the first transition state in the aqueous cleavage of the Si-Si bond of SiH2(OH)-SiH2BH3⁻ (a cluster model of boron-doped silicon) by OH⁻ (3 further explicit waters, etchant at 1 mol/L, associative path; at this point: Si-O forms and H transfer) was studied in ωB97M-V/SMD//B3LYP-D4 (remark: continuum solvation is poor at so high a charge), where its WBI of the Si–Si bond to the leaving group equals 0.97, its IAO net charge q(Si) of the central atom equals 0.81 e, its q_IAO(leaving Si) equals 0.29 e and its Si-O Wiberg bond order (forming bond) equals 0.10.